Formula & Space group & Theory & Remark & Energy of mixing from Mo3Pt and Ta3Pt in the Pm-3n structure [meV/atom] \\
\hline
Pt2Mo3Ta3 & R32, no. 155 & GGA-PBEsol & doubtful & -47.27 \\